Simulation summary

When interstitial Si in ZrO2 (Pca21) is calculated with DD-RSH-CAM (remark: a lower state may be missing; this method missed its lab check), the transition level (0/2−) above Ev is 5.42 eV and the transition level (0/2−) below Ec is 1.06 eV.

When a defect pair of phosphorus on the silicon site and a vacant silicon site (PSi–VSi) in zinc blende SiGe (F-43m) (atomically ordered alloy, net magnetization 0 μB/cell (q = +1), 1 μB/cell (q = 0)) is calculated with HISS (remark: the same atoms are lower as another defect; the spin is unsure; this method missed its lab check), the donor level (+/0) above Ev is 0.18 eV and the donor level (+/0) below Ec is 1.17 eV.

When a defect pair of tin on the gallium site and a vacant gallium site (SnGa–VGa) in cubic GaAs (minimum-energy configuration at every charge state) is calculated with DD-r²SCAN, the acceptor level (0/−) above Ev is 0.31 eV, the pressure coefficient of ε(0/-1) − EV is -12 meV/GPa and the ∂(E_CBM − ε(0/-1))/∂P is 126 meV/GPa.

When iron on the zinc site (FeZn) in cubic ZnTe (M_tot = 4 μ_B at q = 0, M_tot = 3 μ_B at q = -1) is calculated with r2SCAN (remark: this method missed its lab check), the acceptor level (0/−) above Ev is 1.30 eV and the acceptor level (0/−) below Ec is 0.50 eV.

When vanadium on the lithium site in LiNbO3-type LiTaO₃ is calculated with DD-RSH-CAM (remark: a charge may not be stable; less sure for a partly filled d or f shell; this method missed its lab check), the donor level (+/0) above Ev is 6.08 eV and the donor level (+/0) below Ec is 0.46 eV.

We ran r²SCAN+rVV10 on r²SCAN geometries on a single Ag atom inserted into an amorphous SiCN:H network with 39 at.% H (mean over the most stable site of each cell) (remark: not checked against measurements; the glass is a bond-switching model; charge or spin leaves the guest in some cells; inside a band) and found that its double donor level (2+/+) above Ev is -0.49 eV.

When vanadium on Ti's site in free-standing monolayer TiS3 is calculated with r²SCAN+rVV10 + SOC (remark: such values missed their lab check), the acceptor level (0/−) above Ev is 1.30 eV, the acceptor level (0/−) below Ec is -0.78 eV and the absolute (0/-1) transition level (vacuum level = 0) is -4.29 eV.

We ran DD-r²SCAN on a defect pair of germanium on the aluminum site and a vacant oxygen site (GeAl–VO) in α-Al₂O₃ (R-3c) (M_tot = 0 μ_B at q = +1, M_tot = 1 μ_B at q = 0) and found that its donor level (+/0) above Ev is 6.86 eV and its donor level (+/0) below Ec is 3.29 eV.